First-principles data

PBEsol gives tetragonal Al4CuTi5(101) in P4/mmm, no. 123 (5.5 Å film) a surface energy σ of 2.3 J/m^2.
HSE06 predicts that the point defect Zn_Pt in orthorhombic GePtSc in Pnma, no. 62 (1 in 8) has a substitution energy of 2.1 eV.
r2SCAN+rVV10 predicts that Ca2Pd3 in Cmce has an E_form of -0.7 eV atom⁻¹.
r2SCAN gives rhombohedral SSbSc2(11-20) in R-3m, no. 166 (9.5 Å film) a N(E) within ~0.2 eV of E_F of 0.462 states/eV per atom.
HSE06 predicts that the (0001) surface of Ti6Ta2Mo in P-3 (11.2 Å film) (remark: doubtful: it includes the strain energy of another functional's geometry) has a surface energy σ of 2.5 J/m^2.
PET-OMAD-S (machine-learned potential) predicts that orthorhombic NTiV in Cmmm, no. 65 has an E_mix (ref. Ti2N and V2N, both P42/mnm) of 9.578 meV per atom.
HSE06 gives monoclinic CaO5Se2(001) in C2/c, no. 15 (10.7 Å film) an ionisation energy of 7.4 eV.
r2SCAN gives the neutral point defect V_Cu in tetragonal Co2CuRu in I-4m2, no. 119 (36-atom cell) an avg. 1NN radial relaxation around the defect (+ outward, − inward) of -0.033 Å and a maximum change in position of a host atom of 0.069 Å.
PBEsol gives tetragonal Al3Mn4Ta in P4/mmm, no. 123 a polycrystalline transverse sound velocity of 3.255 km/s and a Debye temperature derived from elastic moduli of 462.4 K.
GW (G₀W₀@r2SCAN) predicts that the neutral point defect Ag_Bi in orthorhombic Ag2BiCs4P in Amm2, no. 38 (32-atom cell) has a calculated widest band gap in the vicinity of the Fermi level of 0.948 eV and a calculated gap between the highest occupied and lowest unoccupied levels of 0.948 eV.
PBEsol gives the point defect Co_Nb in A15 IrNb3 (1 in 24) a substitution energy of 0.9 eV.
LDA gives the point defect Hf_Pb in rocksalt PbSe in Fm-3m, no. 225 (1 in 16) (remark: doubtful) a substitution energy of -0.6 eV.
r2SCAN-L predicts that Ti2RhPtCu2Al2 in P-4m2 has a N(E) within ~0.4 eV of E_F of 0.561 states/eV per atom.
r2SCAN+SOC predicts that the point defect Ga_Hg (site 2 of 2) in monoclinic Hg3Te5Zn2 in C2, no. 5 (1 in 9) (remark: doubtful: it includes the strain energy of another functional's geometry) has a substitution energy of 0.5 eV.
HSE12s gives orthorhombic Co2Fe3NiPt4(110) in Pmm2, no. 25 (4.3 Å film) a magnetization M of 1.8 μB per atom.
r2SCAN gives Mn substituting for Ir in NaPbIrH6 in F-43m (1 in 4) a lattice parameter along the a axis of 7.394 Å, an average nearest-neighbor distance at the 6-coordinate dopant site of 1.646 Å and a lattice volume change on a per-atom basis of -1.495 %.